Simulation summary

crystal	space group	system	theory	remark	energy relative to the Cm order with 39% unlike pairs [meV/atom]
Sr2Mg2ZnHg3Si4	#1	-	HSE06	doubtful: it includes the strain energy of another functional's geometry	2.087
ordered GaSe0.75S0.25	#8	ordering with Cm symmetry, 44% of pairs unlike	rVV10	-	-1.172